First-principles data

C1 N2 Zr8 [C2/m], (010) slab, 7.7 Å film
functional: r²SCAN
E_vac − EF: 3.04 eV

Ba1 Ga2 Ir1 [R-3m], (11-20) slab, 12.8 Å film
functional: r²SCAN
E_vac − EF: 3.11 eV